Relaxed structures from a DFT study of SiH3SiH2SiH2 adsorbed on Si-terminated Mo3Si(110) precovered with 3.7 N(CH3)2 per nm²

They can include metastable forms and reference structures, such as a clean host or a free molecule. Learned potentials proposed many of the starting structures, and made any amorphous part.

A slab (C10H37Mo48N5Si27), relaxed in rev-vdW-DF2 with the first 32 atoms held:
127
Lattice="11.9807 0 0 -3.9936 11.2955 0 0 0 25" pbc="T T F"
Si 5.99 0 6
Si 9.984 1.412 6
Si 1.997 2.824 6
Si 5.99 4.236 6
Si -1.997 5.648 6
Si 1.997 7.06 6
Si 5.99 8.472 6
Si -1.997 9.884 6
Mo 0.499 0.706 6.865
Mo 3.494 0.706 6.865
Mo -0.499 3.53 6.865
Mo 8.486 3.53 6.865
Mo 4.493 6.354 6.865
Mo 7.488 6.354 6.865
Mo 0.499 9.178 6.865
Mo 3.494 9.178 6.865
Mo 7.987 0.706 7.729
Mo 5.99 2.118 7.729
Mo 3.994 3.53 7.729
Mo 1.997 4.942 7.729
Mo 0 6.354 7.729
Mo -1.997 7.766 7.729
Mo 7.987 9.178 7.729
Mo 5.99 10.589 7.729
Mo 1.498 2.118 8.594
Mo 10.483 2.118 8.594
Mo 6.489 4.942 8.594
Mo 9.485 4.942 8.594
Mo 2.496 7.766 8.594
Mo 5.491 7.766 8.594
Mo -1.498 10.589 8.594
Mo 1.498 10.589 8.594
Si 11.966 0.026 9.441
Si 3.992 1.4 9.435
Si 8.002 2.831 9.438
Si 0.011 4.233 9.439
Si 4.017 5.64 9.439
Si 7.981 7.066 9.428
Si -0.004 8.467 9.421
Si 3.982 9.895 9.43
Mo 6.536 0.784 10.335
Mo 5.476 3.4 10.309
Mo 2.583 3.573 10.341
Mo 1.466 6.291 10.308
Mo -1.462 6.407 10.325
Mo -2.553 9.126 10.314
Mo 6.5 9.268 10.324
Mo 9.39 0.658 10.351
Mo 0.057 2.15 11.134
Mo 8.017 4.96 11.141
Mo 6.003 6.39 11.126
Mo 1.996 9.141 11.125
Mo -0.031 10.57 11.117
Mo 2.011 0.702 11.164
Mo 9.997 3.571 11.151
Mo 3.994 7.772 11.164
Mo 0.48 4.918 12.018
Mo 3.582 5.035 12.006
Mo 8.455 7.717 12.012
Mo -0.466 7.823 11.994
Mo 7.561 10.639 12.008
Mo 4.424 1.992 12.25
Mo 4.38 10.46 12.217
Mo 7.519 2.227 12.256
Si 10.094 1.41 12.65
Si 5.949 4.245 12.602
Si 1.949 11.246 12.641
Si 2.01 2.862 12.841
Si 1.959 7.007 12.83
Si 6.037 8.481 12.834
Si -2.034 9.796 12.849
Si -1.937 5.699 12.871
H 4.604 10.483 14.017
Si 8.401 0.864 14.137
H 4.316 2.148 14.059
Si 5.988 2.263 14.369
H -0.416 2.519 14.487
N 1.558 3.245 14.518
H 9.237 3.484 14.521
H 5.34 6.182 14.454
N 6.278 8.065 14.539
H 3.698 8.655 14.498
N -1.696 10.126 14.548
N 9.758 5.511 14.604
N 2.086 7.31 14.562
H 0.051 8.966 14.557
H 0.695 0.171 14.753
H 3.345 4.299 14.949
H 0.312 10.682 14.946
H -1.806 7.537 15.023
H 7.09 9.959 14.952
H 5.812 3.572 15.143
H 0.653 5.852 15.068
C 2.83 8.416 15.124
C -0.393 9.828 15.082
H 2.278 0.831 15.236
C 0.323 2.905 15.202
C 9.141 4.343 15.196
C 5.809 6.853 15.186
H 2.215 9.332 15.206
C -2.345 11.215 15.243
C 2.599 3.659 15.449
H 8.061 4.5 15.395
C -2.226 6.648 15.509
C 1.224 6.666 15.537
C 6.675 9.091 15.486
H 8.657 0.841 15.611
H -0.104 3.801 15.688
H 6.64 6.308 15.671
H 8.727 6.9 15.831
H 3.132 2.789 15.882
H 0.482 2.143 15.989
H 5.063 7.082 15.97
H 0.508 7.382 15.978
H 3.182 8.163 16.14
H 5.812 9.438 16.093
H 9.624 4.092 16.16
H 7.448 8.715 16.18
H -0.447 9.605 16.166
H 2.158 4.222 16.283
H -2.549 10.944 16.297
H 1.827 6.26 16.368
H -1.64 6.42 16.42
Si 5.991 1.095 16.452
H 2.422 10.963 16.563
H 4.606 1.212 17.019
H 6.904 1.906 17.321

A slab (C10H37Mo48N5Si27), relaxed in rev-vdW-DF2 with the first 32 atoms held:
127
Lattice="11.9807 0 0 -3.9936 11.2955 0 0 0 25" pbc="T T F"
Si 5.99 0 6
Si 9.984 1.412 6
Si 1.997 2.824 6
Si 5.99 4.236 6
Si -1.997 5.648 6
Si 1.997 7.06 6
Si 5.99 8.472 6
Si -1.997 9.884 6
Mo 0.499 0.706 6.865
Mo 3.494 0.706 6.865
Mo -0.499 3.53 6.865
Mo 8.486 3.53 6.865
Mo 4.493 6.354 6.865
Mo 7.488 6.354 6.865
Mo 0.499 9.178 6.865
Mo 3.494 9.178 6.865
Mo 7.987 0.706 7.729
Mo 5.99 2.118 7.729
Mo 3.994 3.53 7.729
Mo 1.997 4.942 7.729
Mo 0 6.354 7.729
Mo -1.997 7.766 7.729
Mo 7.987 9.178 7.729
Mo 5.99 10.589 7.729
Mo 1.498 2.118 8.594
Mo 10.483 2.118 8.594
Mo 6.489 4.942 8.594
Mo 9.485 4.942 8.594
Mo 2.496 7.766 8.594
Mo 5.491 7.766 8.594
Mo -1.498 10.589 8.594
Mo 1.498 10.589 8.594
Si 3.971 1.42 9.447
Si 7.978 2.833 9.433
Si -0.011 4.214 9.429
Si 3.98 5.653 9.433
Si 0.013 8.47 9.439
Si 3.994 9.888 9.417
Si -3.987 11.284 9.427
Si 8.003 7.042 9.452
Mo 9.437 0.649 10.312
Mo 6.516 0.774 10.317
Mo 5.408 3.496 10.334
Mo 1.43 6.271 10.307
Mo -1.398 6.403 10.331
Mo -2.5 9.08 10.342
Mo 6.541 9.232 10.317
Mo 2.508 3.631 10.357
Mo 1.993 0.646 11.118
Mo -0.035 2.093 11.12
Mo 9.975 3.503 11.14
Mo 7.954 4.93 11.147
Mo 4.037 7.785 11.116
Mo 2.007 9.224 11.128
Mo 5.991 6.359 11.17
Mo 0.008 10.583 11.173
Mo 4.481 2.058 12.031
Mo 7.511 2.172 12.008
Mo 4.456 10.541 11.995
Mo 7.526 10.63 12.004
Mo 8.452 7.711 12.055
Mo 0.418 4.87 12.244
Mo 3.553 5.09 12.204
Mo -0.386 7.86 12.223
Si 2.042 7.107 12.573
Si 2 2.691 12.654
Si 9.965 5.688 12.655
Si 6.051 0.038 12.847
Si 9.934 1.34 12.842
Si 6.028 8.527 12.836
Si 5.984 4.206 12.873
Si -2.014 9.868 12.861
H 3.504 4.985 14.037
H -0.517 7.902 14.056
Si 1.95 4.427 14.157
Si 0.114 6.354 14.34
H 3.301 0.605 14.4
N 10.185 1.727 14.544
H 8.027 5.494 14.497
H 4.816 6.486 14.528
H 1.546 8.99 14.47
N 6.276 4.337 14.618
N 5.651 8.407 14.554
N -2.068 10.313 14.571
N 2.181 10.981 14.572
H 0.004 0.651 14.694
H 8.488 2.959 14.653
H 6.845 1.629 14.993
H 10.018 3.784 15.034
H 1.453 6.744 15.014
H 3.68 7.752 15.04
H 6.623 10.212 15.007
C 9.465 2.824 15.142
H 4.705 3.023 15.12
C 4.736 7.423 15.093
H 8.778 8.616 15.094
C 2.665 0.12 15.155
C 11.448 1.471 15.196
H 0.127 2.366 15.173
C 7.263 5.202 15.231
C 1.788 9.75 15.22
C 6.606 0.696 15.518
C 5.916 9.508 15.465
H 1.994 0.889 15.584
C 5.339 3.796 15.584
H 2.03 4.18 15.632
H 6.825 6.13 15.641
C -2.593 9.402 15.569
H 4.997 10.074 15.709
H 2.603 9.371 15.865
H 0.902 9.888 15.869
H 4.674 4.578 16.003
H -0.68 11.058 15.976
H 7.507 0.367 16.071
H 7.761 4.677 16.067
H -1.774 8.917 16.137
H 9.302 2.646 16.223
H 4.971 7.223 16.154
H 5.811 0.904 16.261
H 11.293 1.2 16.259
H -3.226 9.939 16.3
H 5.881 3.339 16.431
Si -0.99 6.109 16.422
H 9.504 6.235 16.429
H 6.347 9.13 16.41
H -0.619 4.787 17.018
H -0.432 7.171 17.32

A slab (C10H37Mo48N5Si27), relaxed in rev-vdW-DF2 with the first 32 atoms held:
127
Lattice="11.9807 0 0 -3.9936 11.2955 0 0 0 25" pbc="T T F"
Si 5.99 0 6
Si 9.984 1.412 6
Si 1.997 2.824 6
Si 5.99 4.236 6
Si -1.997 5.648 6
Si 1.997 7.06 6
Si 5.99 8.472 6
Si -1.997 9.884 6
Mo 0.499 0.706 6.865
Mo 3.494 0.706 6.865
Mo -0.499 3.53 6.865
Mo 8.486 3.53 6.865
Mo 4.493 6.354 6.865
Mo 7.488 6.354 6.865
Mo 0.499 9.178 6.865
Mo 3.494 9.178 6.865
Mo 7.987 0.706 7.729
Mo 5.99 2.118 7.729
Mo 3.994 3.53 7.729
Mo 1.997 4.942 7.729
Mo 0 6.354 7.729
Mo -1.997 7.766 7.729
Mo 7.987 9.178 7.729
Mo 5.99 10.589 7.729
Mo 1.498 2.118 8.594
Mo 10.483 2.118 8.594
Mo 6.489 4.942 8.594
Mo 9.485 4.942 8.594
Mo 2.496 7.766 8.594
Mo 5.491 7.766 8.594
Mo -1.498 10.589 8.594
Mo 1.498 10.589 8.594
Si 3.971 1.42 9.447
Si 7.978 2.833 9.433
Si -0.011 4.214 9.43
Si 3.98 5.653 9.433
Si 0.013 8.47 9.438
Si 3.994 9.888 9.417
Si -3.987 11.284 9.427
Si 8.003 7.041 9.452
Mo 9.438 0.648 10.312
Mo 6.516 0.774 10.317
Mo 5.408 3.495 10.334
Mo 1.431 6.271 10.308
Mo -1.398 6.403 10.331
Mo -2.499 9.08 10.342
Mo 6.541 9.232 10.317
Mo 2.508 3.631 10.358
Mo 1.993 0.645 11.118
Mo -0.035 2.093 11.12
Mo 9.975 3.503 11.14
Mo 7.954 4.93 11.147
Mo 4.037 7.785 11.116
Mo 2.007 9.223 11.128
Mo 5.991 6.359 11.169
Mo 0.009 10.582 11.172
Mo 4.48 2.057 12.031
Mo 7.512 2.171 12.008
Mo 4.457 10.54 11.995
Mo 7.526 10.629 12.004
Mo 8.454 7.712 12.056
Mo 0.418 4.871 12.245
Mo 3.553 5.089 12.204
Mo -0.386 7.86 12.223
Si 2.043 7.108 12.575
Si 1.999 2.689 12.654
Si 9.965 5.687 12.655
Si 6.051 0.038 12.846
Si 9.934 1.34 12.842
Si 6.028 8.526 12.835
Si 5.985 4.206 12.872
Si -2.014 9.869 12.861
H 3.504 4.983 14.037
H -0.523 7.899 14.054
Si 1.951 4.425 14.157
Si 0.114 6.354 14.34
H 3.369 0.569 14.398
N 10.188 1.725 14.544
H 8.015 5.51 14.497
H 4.809 6.485 14.529
H 1.498 9.005 14.473
N 6.277 4.333 14.617
N 5.658 8.4 14.555
N -2.042 10.314 14.571
N 2.182 10.98 14.571
H 0.003 0.641 14.69
H 8.502 2.971 14.651
H 6.88 1.617 14.99
H 10.038 3.783 15.035
H 1.453 6.749 15.013
H 3.682 7.76 15.038
H 6.642 10.198 15.009
C 2.685 0.133 15.141
C 9.476 2.828 15.142
H 4.715 3.007 15.117
C 4.735 7.423 15.093
H 8.805 8.621 15.108
C 11.449 1.46 15.197
H 0.131 2.353 15.18
C 7.26 5.201 15.233
C 1.769 9.757 15.222
C 6.629 0.687 15.516
H 2.014 0.937 15.499
C 5.936 9.495 15.469
C 5.345 3.783 15.582
H 2.03 4.182 15.633
C -2.572 9.414 15.577
H 6.814 6.12 15.655
H 5.02 10.063 15.723
H 2.582 9.357 15.854
H 0.895 9.917 15.883
H 4.675 4.56 16.003
H -0.711 11.094 16.009
H 7.528 0.343 16.062
H 7.769 4.674 16.06
H 9.309 2.651 16.222
H 4.967 7.222 16.154
H -1.755 8.938 16.156
H 5.842 0.906 16.263
H 11.292 1.183 16.258
H -3.211 9.956 16.299
H 5.891 3.328 16.428
Si -0.991 6.111 16.421
H 9.504 6.239 16.426
H 6.372 9.111 16.41
H -0.621 4.789 17.02
H -0.433 7.174 17.318

A slab (C10H37Mo48N5Si27), relaxed in rev-vdW-DF2 with the first 32 atoms held:
127
Lattice="11.9807 0 0 -3.9936 11.2955 0 0 0 25" pbc="T T F"
Si 5.99 0 6
Si 9.984 1.412 6
Si 1.997 2.824 6
Si 5.99 4.236 6
Si -1.997 5.648 6
Si 1.997 7.06 6
Si 5.99 8.472 6
Si -1.997 9.884 6
Mo 0.499 0.706 6.865
Mo 3.494 0.706 6.865
Mo -0.499 3.53 6.865
Mo 8.486 3.53 6.865
Mo 4.493 6.354 6.865
Mo 7.488 6.354 6.865
Mo 0.499 9.178 6.865
Mo 3.494 9.178 6.865
Mo 7.987 0.706 7.729
Mo 5.99 2.118 7.729
Mo 3.994 3.53 7.729
Mo 1.997 4.942 7.729
Mo 0 6.354 7.729
Mo -1.997 7.766 7.729
Mo 7.987 9.178 7.729
Mo 5.99 10.589 7.729
Mo 1.498 2.118 8.594
Mo 10.483 2.118 8.594
Mo 6.489 4.942 8.594
Mo 9.485 4.942 8.594
Mo 2.496 7.766 8.594
Mo 5.491 7.766 8.594
Mo -1.498 10.589 8.594
Mo 1.498 10.589 8.594
Si 11.968 0.025 9.447
Si 3.993 1.393 9.438
Si 7.998 2.836 9.433
Si 0.014 4.234 9.431
Si 4.015 5.64 9.444
Si 7.98 7.066 9.436
Si -0.002 8.468 9.424
Si 3.98 9.895 9.43
Mo 9.392 0.653 10.344
Mo 6.542 0.783 10.327
Mo 5.475 3.405 10.307
Mo 2.585 3.562 10.342
Mo 1.472 6.287 10.318
Mo -1.458 6.41 10.319
Mo -2.548 9.124 10.315
Mo 6.502 9.271 10.328
Mo 0.064 2.156 11.137
Mo 9.995 3.564 11.12
Mo 5.988 6.392 11.131
Mo 1.989 9.138 11.136
Mo -0.038 10.57 11.126
Mo 2.005 0.699 11.182
Mo 8.015 4.963 11.152
Mo 3.992 7.778 11.16
Mo 0.481 4.906 12.009
Mo 3.532 5.008 12.037
Mo 8.446 7.722 12.013
Mo -0.463 7.807 11.996
Mo 7.551 10.653 12.012
Mo 4.442 2.014 12.235
Mo 4.368 10.466 12.217
Mo 7.525 2.24 12.25
Si 10.087 1.432 12.632
Si 5.928 4.257 12.598
Si 1.952 11.271 12.621
Si -1.983 5.704 12.85
Si 6.023 8.501 12.831
Si -2.04 9.805 12.843
Si 2.005 2.882 12.899
Si 1.944 7.043 12.852
H 4.516 10.473 14.031
Si 8.423 0.874 14.129
H 4.397 2.184 14.052
Si 6.037 2.263 14.371
H 3.101 0.551 14.489
H 7.859 4.683 14.522
H 5.463 6.22 14.526
N 6.338 8.137 14.536
H 2.018 9.447 14.501
H -0.435 2.256 14.569
N 1.601 2.799 14.631
N 9.824 5.403 14.578
N 2.03 7.351 14.588
N -1.72 9.925 14.57
H 7.239 10.006 14.927
H -0.302 6.258 15.022
H -2.54 8.033 15.026
H 0.632 0.94 15.111
C 0.474 2.038 15.148
H 5.86 3.573 15.146
H 1.794 5.329 15.056
H 3.378 3.757 15.245
C 8.736 4.67 15.179
C 5.792 6.99 15.238
C 2.263 8.637 15.201
C -0.92 10.974 15.155
H 0.123 10.64 15.331
H 9.003 3.607 15.374
C 6.667 9.22 15.447
C -1.032 5.575 15.474
C 2.136 6.255 15.531
C -1.927 8.82 15.489
H 3.318 8.774 15.518
H 8.721 0.86 15.594
C 2.59 3.109 15.653
H -0.521 4.616 15.693
H -0.961 8.373 15.792
H 3.172 6.104 15.886
H 6.551 6.548 15.909
H 4.925 7.28 15.863
H 5.756 9.684 15.882
H 3.074 2.204 16.06
H 1.631 8.748 16.103
H -1.339 11.278 16.132
H 0.283 2.321 16.198
H 8.458 5.122 16.15
H 7.278 8.839 16.283
H -1.369 6.003 16.437
H 1.509 6.452 16.422
H -2.428 9.178 16.408
Si 6.125 1.091 16.456
H 2.114 3.635 16.501
H 2.553 10.955 16.523
H 4.794 1.219 17.132
H 7.105 1.888 17.261

A slab (C10H37Mo48N5Si27), relaxed in rev-vdW-DF2 with the first 32 atoms held:
127
Lattice="11.9807 0 0 -3.9936 11.2955 0 0 0 25" pbc="T T F"
Si 5.99 0 6
Si 9.984 1.412 6
Si 1.997 2.824 6
Si 5.99 4.236 6
Si -1.997 5.648 6
Si 1.997 7.06 6
Si 5.99 8.472 6
Si -1.997 9.884 6
Mo 0.499 0.706 6.865
Mo 3.494 0.706 6.865
Mo -0.499 3.53 6.865
Mo 8.486 3.53 6.865
Mo 4.493 6.354 6.865
Mo 7.488 6.354 6.865
Mo 0.499 9.178 6.865
Mo 3.494 9.178 6.865
Mo 7.987 0.706 7.729
Mo 5.99 2.118 7.729
Mo 3.994 3.53 7.729
Mo 1.997 4.942 7.729
Mo 0 6.354 7.729
Mo -1.997 7.766 7.729
Mo 7.987 9.178 7.729
Mo 5.99 10.589 7.729
Mo 1.498 2.118 8.594
Mo 10.483 2.118 8.594
Mo 6.489 4.942 8.594
Mo 9.485 4.942 8.594
Mo 2.496 7.766 8.594
Mo 5.491 7.766 8.594
Mo -1.498 10.589 8.594
Mo 1.498 10.589 8.594
Si 3.995 1.394 9.443
Si 7.994 2.821 9.426
Si 0.009 4.232 9.431
Si 4.01 5.642 9.441
Si 7.972 7.067 9.427
Si -0.002 8.468 9.426
Si 3.968 9.882 9.447
Si -0.007 0.018 9.451
Mo 9.385 0.646 10.296
Mo 5.479 3.42 10.3
Mo 2.572 3.573 10.339
Mo 1.468 6.295 10.312
Mo -1.461 6.412 10.312
Mo -2.563 9.124 10.318
Mo 6.483 9.265 10.336
Mo 6.537 0.77 10.369
Mo 0.057 2.144 11.15
Mo 9.996 3.565 11.149
Mo 8.005 4.951 11.123
Mo 5.991 6.371 11.133
Mo 1.992 9.137 11.137
Mo -0.046 10.554 11.107
Mo 2.01 0.697 11.177
Mo 3.987 7.765 11.168
Mo 0.47 4.907 11.999
Mo 3.557 5.009 12.03
Mo 8.432 7.711 11.993
Mo -0.478 7.816 12.003
Mo 7.533 10.619 12.039
Mo 4.411 2.064 12.155
Mo 7.627 2.249 12.207
Mo 4.42 10.533 12.248
Si 10.056 1.351 12.566
Si 5.966 4.195 12.639
Si 1.943 11.206 12.69
Si 1.951 7.013 12.829
Si 2.02 2.879 12.885
Si -1.94 5.701 12.852
Si 5.987 8.467 12.864
Si -2.019 9.802 12.864
H 4.523 2.37 14.022
H 7.523 2.367 13.997
H 4.666 10.479 14.066
Si 8.271 0.807 14.347
H 4.405 6.474 14.403
Si 4.873 0.89 14.517
H -0.296 2.329 14.543
H 3.256 8.958 14.502
N 1.701 2.967 14.63
H 9.805 3.422 14.608
N 9.614 5.508 14.556
N 1.912 7.348 14.56
N 5.877 7.988 14.563
N -1.916 9.955 14.618
H 0.492 0.03 14.751
H 9.093 7.547 14.773
H -0.408 8.512 14.767
H 3.58 0.351 14.982
H 0.809 5.611 14.982
H 5.97 5.891 15.004
C 5.271 6.753 15.027
H 9.553 1.119 15.1
H 3.522 3.946 15.091
H 8.259 4.037 15.249
C 9.35 4.234 15.183
C 2.524 8.503 15.181
H 6.711 9.805 15.18
C 0.421 2.733 15.269
C 8.96 6.58 15.283
H 7.876 6.39 15.372
C -0.98 9.2 15.413
H 1.774 9.274 15.444
C -2.763 10.825 15.399
C 1.24 6.477 15.505
C 2.712 3.384 15.584
C 6.283 8.894 15.617
H 0.008 3.671 15.685
H 1.817 0.317 15.912
H -0.258 9.855 15.94
Si 6.625 0.959 16.031
H 0.419 6.997 16.035
H 0.509 2.017 16.107
H 3.161 2.517 16.113
H 4.922 6.872 16.066
H 3.039 8.214 16.116
H 9.753 4.213 16.215
H -1.497 8.605 16.189
H 5.42 9.192 16.249
H -3.305 10.258 16.18
H 1.952 6.12 16.272
H 9.37 6.657 16.309
H 7.044 8.443 16.283
H 2.267 4.033 16.354
H 6.846 2.222 16.813
H 2.527 11.114 16.999

A slab (C10H30Mo48N5Si24), relaxed in rev-vdW-DF2 with the first 32 atoms held:
117
Lattice="11.9807 0 0 -3.9936 11.2955 0 0 0 25" pbc="T T F"
Si 5.99 0 6
Si 9.984 1.412 6
Si 1.997 2.824 6
Si 5.99 4.236 6
Si -1.997 5.648 6
Si 1.997 7.06 6
Si 5.99 8.472 6
Si -1.997 9.884 6
Mo 0.499 0.706 6.865
Mo 3.494 0.706 6.865
Mo -0.499 3.53 6.865
Mo 8.486 3.53 6.865
Mo 4.493 6.354 6.865
Mo 7.488 6.354 6.865
Mo 0.499 9.178 6.865
Mo 3.494 9.178 6.865
Mo 7.987 0.706 7.729
Mo 5.99 2.118 7.729
Mo 3.994 3.53 7.729
Mo 1.997 4.942 7.729
Mo 0 6.354 7.729
Mo -1.997 7.766 7.729
Mo 7.987 9.178 7.729
Mo 5.99 10.589 7.729
Mo 1.498 2.118 8.594
Mo 10.483 2.118 8.594
Mo 6.489 4.942 8.594
Mo 9.485 4.942 8.594
Mo 2.496 7.766 8.594
Mo 5.491 7.766 8.594
Mo -1.498 10.589 8.594
Mo 1.498 10.589 8.594
Si 0.009 0.002 9.442
Si 3.986 1.413 9.45
Si 7.987 2.834 9.442
Si -0.012 4.219 9.434
Si 3.999 5.664 9.434
Si 0.014 8.483 9.437
Si 3.986 9.874 9.439
Si 7.992 7.052 9.451
Mo 9.441 0.647 10.315
Mo 6.525 0.761 10.321
Mo 5.441 3.481 10.336
Mo 2.546 3.618 10.309
Mo 1.431 6.264 10.311
Mo -1.432 6.433 10.309
Mo -2.529 9.112 10.336
Mo 6.527 9.233 10.322
Mo -0.006 2.122 11.147
Mo 9.992 3.527 11.147
Mo 3.999 7.754 11.138
Mo 1.987 9.182 11.148
Mo 2.006 0.701 11.152
Mo 7.979 4.948 11.157
Mo 5.991 6.358 11.157
Mo 0.001 10.586 11.162
Mo 4.478 2.073 12.046
Mo 7.525 2.162 12.006
Mo 4.454 10.534 12.005
Mo 7.511 10.637 12.012
Mo 0.456 4.874 12.11
Mo 3.544 4.989 12.074
Mo 8.451 7.737 12.052
Mo -0.461 7.83 12.082
Si 2.048 2.879 12.678
Si -1.946 5.718 12.674
Si 1.958 6.99 12.657
Si 6.032 0.017 12.838
Si 9.929 1.343 12.849
Si 6.011 8.503 12.836
Si -2.025 9.879 12.843
Si 6.007 4.2 12.854
H 3.483 0.477 14.443
N 10.227 1.75 14.543
H 7.916 5.644 14.465
H 4.71 6.441 14.452
N 5.602 8.342 14.545
H 1.348 9.015 14.482
N 6.227 4.4 14.6
N -1.875 10.174 14.577
N 2.174 10.949 14.563
H -0.019 0.576 14.664
H 8.589 3.054 14.674
H 3.589 7.736 14.917
H 6.966 1.552 14.974
H 0.237 2.3 15.042
C 4.631 7.377 15.023
C 2.745 0.059 15.144
C -0.479 1.452 15.149
H 4.666 3.067 15.076
H 10.155 3.815 15.051
H 8.969 8.475 15.081
H 6.617 10.103 15.067
C 9.563 2.877 15.155
C 7.203 5.279 15.217
C 1.711 9.743 15.22
H 2.011 0.854 15.376
C 6.663 0.639 15.505
C 5.899 9.395 15.501
C 5.316 3.809 15.565
C -2.471 9.299 15.572
H 6.731 6.159 15.69
H 2.526 9.281 15.806
H 4.996 9.969 15.781
H 0.89 9.959 15.928
H 4.666 4.572 16.036
H 7.763 4.741 16.005
H 7.539 0.257 16.064
H 4.806 7.16 16.092
H -0.735 11.101 16.086
H 5.881 0.906 16.244
H 11.385 1.242 16.23
H 9.399 2.694 16.234
H -1.695 8.862 16.23
H -3.186 9.848 16.213
H 5.88 3.309 16.374
H 6.333 8.969 16.426
